## gas-phase ion-pair formation e⁻ + MoCp(OH)2 → MoCp(OH)⁺ + OH⁻ + e⁻
CCSD(T)//ωB97X-D3(BJ) results
remark: not checked against measurements; a ground state's spin is unsure
thermochemical threshold energy at 0 K: 8.14 eV

## gas-phase dissociative ionization e⁻ + ScCl2(OtBu) → ScCl(OtBu) + Cl⁺ + 2 e⁻
CCSD(T)//ωB97X-D3(BJ) results
remark: not checked against measurements
thermochemical threshold energy at 0 K: 18.22 eV

## gas-phase dissociative ionization e⁻ + LaCl2(OEt) → LaCl2⁺ + OEt + 2 e⁻
r2SCAN-D4//ωB97X-D3(BJ) results
remark: not checked against measurements; a structure keeps a stray imaginary mode
thermochemical threshold energy at 0 K: 10.65 eV

## gas-phase dissociative ionization e⁻ + Ti(NHMe)(NMe2)3 → Ti(NMe2)3 + NHMe⁺ (rearranged) + 2 e⁻
PBE0-D3(BJ)//ωB97X-D3(BJ) results
remark: not checked against measurements
thermochemical threshold energy at 0 K: 9.55 eV

## gas-phase dissociative electron attachment e⁻ + Nb(O)HEt2 → NbHEt2 + O⁻
B2GP-PLYP-D3(BJ)//ωB97X-D3(BJ) results
remark: not checked against measurements
thermochemical threshold energy at 0 K: 6.63 eV

## gas-phase dissociative ionization e⁻ + Hf(NMe2)3 → Hf(NMe2)2 + NMe2⁺ (rearranged) + 2 e⁻
B2GP-PLYP-D3(BJ)//ωB97X-D3(BJ) results
remark: not checked against measurements
thermochemical threshold energy at 0 K: 9.52 eV

## gas-phase ion-pair formation e⁻ + PH(NMe2) → PH⁻ + NMe2⁺ (rearranged) + e⁻
B2GP-PLYP-D3(BJ)//ωB97X-D3(BJ) results
remark: not checked against measurements
thermochemical threshold energy at 0 K: 7.74 eV

## the gas-phase dissociative ionization e⁻ + Ni(C2H4)(CO)2 → Ni(C2H4)(CO)⁺ + CO + 2 e⁻
CCSD(T)//ωB97X-D3(BJ) results
remark: not checked against measurements; some of this molecule's thresholds have a large triples correction
thermochemical threshold energy at 0 K: 9.03 eV

## gas-phase dissociative ionization e⁻ + SiCl(NMe2)2 → SiCl(NMe2) + NMe2⁺ (rearranged) + 2 e⁻
PBE0-D3(BJ)//ωB97X-D3(BJ) results
remark: not checked against measurements
thermochemical threshold energy at 0 K: 7.86 eV

## electron-induced dipolar dissociation of gaseous WCl5(OH) into Cl⁻ and WCl4(OH)⁺
CCSD(T)//ωB97X-D3(BJ) results
remark: not checked against measurements; some of this molecule's thresholds have a large triples correction
thermochemical threshold energy at 0 K: 6.91 eV

## dissociative electron capture by gaseous PCl2(NiPr2) to give PCl(NiPr2)⁻ and atomic chlorine
PBE0-D3(BJ)//ωB97X-D3(BJ) results
remark: not checked against measurements
thermochemical threshold energy at 0 K: 2.29 eV

## the gas-phase dissociative ionization e⁻ + Ti(NMe2)3(SMe) → Ti(NMe2)3 + SMe⁺ (rearranged) + 2 e⁻
B2GP-PLYP-D3(BJ)//ωB97X-D3(BJ) results
remark: not checked against measurements
thermochemical threshold energy at 0 K: 11.57 eV

## gas-phase ion-pair formation e⁻ + HNsBu2 → NsBu2⁺ (rearranged) + H⁻ + e⁻, parent molecule: di-sec-butylamine
CCSD(T)//ωB97X-D3(BJ) results
remark: not checked against measurements
thermochemical threshold energy at 0 K: 7.79 eV

## gas-phase ion-pair formation e⁻ + TeCl(NHtBu) → TeCl⁻ + NHtBu⁺ (rearranged) + e⁻
r2SCAN-D4//ωB97X-D3(BJ) results
remark: not checked against measurements
thermochemical threshold energy at 0 K: 4.90 eV

## gas-phase dissociative ionization e⁻ + LaEt3 → LaEt2⁺ + C2H5 + 2 e⁻
CCSD(T)//ωB97X-D3(BJ) results
remark: not checked against measurements
thermochemical threshold energy at 0 K: 7.35 eV

## the gas-phase dissociative ionization e⁻ + YCl2(NMe2) → YCl2 + NMe2⁺ (rearranged) + 2 e⁻
PBE0-D3(BJ)//ωB97X-D3(BJ) results
remark: not checked against measurements
thermochemical threshold energy at 0 K: 9.56 eV

## gas-phase ion-pair formation e⁻ + GeCl3(SMe) → GeCl3⁻ + SMe⁺ (rearranged) + e⁻
B2GP-PLYP-D3(BJ)//ωB97X-D3(BJ) results
remark: not checked against measurements
thermochemical threshold energy at 0 K: 7.18 eV

## gas-phase dissociative electron attachment e⁻ + SiCpH3 → SiCpH2⁻ + H
CCSD(T)//ωB97X-D3(BJ) results
remark: not checked against measurements
thermochemical threshold energy at 0 K: 2.29 eV

## gas-phase reaction e + NbCl5(C2H4) → NbCl4(C2H4) + Cl⁺ + 2e
r2SCAN-D4//ωB97X-D3(BJ) results
remark: not checked against measurements
thermochemical threshold energy at 0 K: 16.05 eV

## the gas-phase dissociative ionization e⁻ + Ti(SMe)4 → Ti(SMe)3 + SMe⁺ (rearranged) + 2 e⁻
ωB97M-V//ωB97X-D3(BJ) results
remark: not checked against measurements; far from the other functionals
thermochemical threshold energy at 0 K: 10.61 eV

## gas-phase dissociative electron attachment e⁻ + SbCl3(NMe3) → SbCl2(NMe3) + Cl⁻
B2GP-PLYP-D3(BJ)//ωB97X-D3(BJ) results
remark: not checked against measurements
thermochemical threshold energy at 0 K: -0.04 eV

## the gas-phase dissociative electron attachment e⁻ + AlMe2(acac) → AlMe(acac)⁻ + CH3, acac: acetylacetonato
CCSD(T)//ωB97X-D3(BJ) results
remark: not checked against measurements; a ground state's spin is unsure
thermochemical threshold energy at 0 K: 2.90 eV

## gas-phase ion-pair formation e⁻ + MoF5(hmds) → MoF5⁻ + hmds⁺ (rearranged) + e⁻, hmds: bis(trimethylsilyl)amido
B2GP-PLYP-D3(BJ)//ωB97X-D3(BJ) results
remark: not checked against measurements
thermochemical threshold energy at 0 K: 5.17 eV

## gas-phase ion-pair formation e⁻ + IrCp(vtms) → IrCp⁻ + SiMe3(vinyl)⁺ + e⁻, vtms: vinyltrimethylsilane
PBE0-D3(BJ)//ωB97X-D3(BJ) results
remark: not checked against measurements
thermochemical threshold energy at 0 K: 11.34 eV